Calculated properties

When Li<sub>2</sub>HfO<sub>3</sub> in No. 12 is calculated with r²SCAN, the V/N is 10.1 Å³ per atom.
When GeSiC in No. 44 is calculated with r²SCAN, the lattice parameter a is 3.393 Å, the cell length b is 3.426 Å, the cell parameter along the c axis is 14.69 Å, the calculated density is 4.385 g/cm3 and the ⟨d<sub>NN</sub>⟩ is 2.048 Å.
When YNi2Al in P4/mmm is calculated with PBEsol, the B<sub>0</sub> is 115 GPa.
We ran LDA on Ba<sub>2</sub>CaTe<sub>3</sub> in No. 164 and found that its V/N is 36.9 Å³ per atom.
We ran MACE-MPA-0 (machine-learned potential) on Pb<sub>4</sub>MgSe<sub>2</sub>Te<sub>3</sub> in No. 160 and found that its lowest zone-center optical phonon frequency (negative if imaginary) is 27.81 cm-1.
We ran PBEsol on Sc<sub>2</sub>InAlN<sub>4</sub> in No. 6 (under uniaxial strain of +1% in the [010] direction) and found that its lowest zone-center optical phonon frequency (negative if imaginary) is 115.1 cm-1, its average electronic part of the relative permittivity is 6.493 and its static refractive index n(0) averaged over directions is 2.548.
We ran PBEsol+SOC on NiWSe<sub>4</sub> in No. 13 and found that its calculated energy gap is 0.00 eV.
We ran r²SCAN on AuCu<sub>2</sub>SiS<sub>4</sub> in No. 121 and found that its electron-phonon resistivity at 300 K is 126.5 μΩ-cm.